DFT results

* antifluorite Ir2P: GGA-PBEsol elastic-constant Debye temperature TD 350.9 K
* wurtzite AlAs [P63mc]: PBE+D3 elastic-constant Debye temperature TD 378.7 K [experimental value: AlAs (cubic, F-43m): Debye temperature = 417 K (300 K)]
* pyrite-type FeSe2: PBE+D3(BJ) elastic-constant Debye temperature TD 500.3 K [experimental value: FeSe2 (Pnnm): Debye temperature = 366 K (calorimetric)]
* hcp Al: GGA-PBEsol elastic-constant Debye temperature TD 394.8 K [experimental value: Al (phase not stated): Debye temperature = 428 K (mostly from low-temperature calorimetry)]
* ferrite (Fe): GGA-PBE elastic-constant Debye temperature TD 465.9 K [experimental value: Debye temperature = 470 K (α)]
* Ru3Ni [P-6m2]: GGA-PBE elastic-constant Debye temperature TD 497.0 K
* Co [Fm-3m]: revPBE elastic-constant Debye temperature TD 493.4 K [experimental value: Debye temperature = 410 K (cubic)]
* B2Te5 [I4/m]: GGA-PBEsol elastic-constant Debye temperature TD 224.8 K
* Zn3Mn [Pm-3m, cubic], in the unit cell of Ni3Mn: GGA-PBEsol elastic-constant Debye temperature TD 533.7 K
* Al3P2As [I-4m2]: PBE+D3(BJ) elastic-constant Debye temperature TD 474.0 K
* PtSb [P63/mmc, hexagonal], in the unit cell of PtBi: GGA-PBE elastic-constant Debye temperature TD 163.0 K
* SrCa2F6 [P-3m1]: GGA-PBEsol elastic-constant Debye temperature TD 439.9 K
* InAlAs2 [P3m1]: PBEsol+D3(BJ) elastic-constant Debye temperature TD 289.7 K
* Al3PAs2 [Imm2, orthorhombic]: PET-OMAD-S (machine-learned potential) elastic-constant Debye temperature TD 399.0 K
* Ge7Si3 [R3m]: PET-OMAD-S (machine-learned potential) elastic-constant Debye temperature TD 365.1 K
* rock-salt GaP [Fm-3m, cubic]: GFN1-xTB (tight binding) elastic-constant Debye temperature TD 356.0 K [experimental value: GaP (zincblende, F-43m): Debye temperature = 450 K]
* ordered InP0.375As0.25Sb0.375 [Pm, monoclinic]: SevenNet-0 (machine-learned potential) elastic-constant Debye temperature TD 174.4 K
* FeSbI [Pmn21, orthorhombic]: PBEsol+U elastic-constant Debye temperature TD 315.0 K
* ordered ZrS1.75Se0.25 [R3m, rhombohedral]: GGA-PBE elastic-constant Debye temperature TD 298.3 K
* InGa3Al2N6 [Cm, monoclinic]: MACE-MPA-0 (machine-learned potential) elastic-constant Debye temperature TD 611.5 K
* ordered In0.75Ga0.25Sb0.25As0.75 [Pm, monoclinic]: GGA-PBE (remark: doubtful) elastic-constant Debye temperature TD 228.3 K
* SrAl2TiO6 [P4/mmm, tetragonal]: GGA-PBEsol elastic-constant Debye temperature TD 794.3 K
* PdSi [Pm-3m, cubic]: PET-OMAD-S (machine-learned potential) elastic-constant Debye temperature TD 209.2 K
* ordered AlP0.5As0.5 [P-4m2, tetragonal]: DFT-LDA elastic-constant Debye temperature TD 458.3 K
* LaLuO3 [P3m1, trigonal]: GGA-PBEsol elastic-constant Debye temperature TD 271.3 K
* NaAs [P4/mmm, tetragonal]: PET-OMat-S (machine-learned potential) elastic-constant Debye temperature TD 322.5 K
* Ge11Si [Cm, monoclinic]: PET-OMAD-S (machine-learned potential) elastic-constant Debye temperature TD 329.9 K
* In3P2As [Imm2, orthorhombic]: PET-OMAD-S+D3(BJ) (machine-learned potential) elastic-constant Debye temperature TD 266.7 K
* Mg5S2Se2Te [I-4m2]: optB88-vdW elastic-constant Debye temperature TD 257.7 K
* ordered AlP0.6As0.4 [Imm2, orthorhombic]: PET-OMAD-S+D3(BJ) (machine-learned potential) elastic-constant Debye temperature TD 437.4 K
* GeZr2O6 [C2, monoclinic]: GGA-PBE elastic-constant Debye temperature TD 222.8 K
* In3BP2As2 [Pmm2, orthorhombic]: DFT-LDA elastic-constant Debye temperature TD 281.8 K